| Compound | System | Theory | Remark | Closest O···Ti contact, O of the molecule to Ti of the surface [Å] | Height of the precursor Mo atom above the topmost heavy atom of the undisturbed layer [Å] | Q_Bader(adsorbate) [e] |
|---|---|---|---|---|---|---|
| bare TiN(100) | Mo(CO)6 adsorbed on a full inhibitor layer of benzaldehyde (bound by benzaldehyde → benzaldehyde*; 2.2 per nm²), 1.78 nm² cell | r²SCAN+rVV10 | its electronic state is in doubt | 2.36 | 1.7 | -0.11 |